crystal	symmetry	theory	N(E) within ~0.2 eV of E_F [states/eV per atom]	⟨v_F⟩ [10⁵ m/s]	direction-averaged ω_p [eV]	⟨ρλ⟩ (orientational average) [10⁻¹⁶ Ω m²]
LaYGaSi	F-43m, #216	r2SCAN	0.584	4.840	4.410	16.19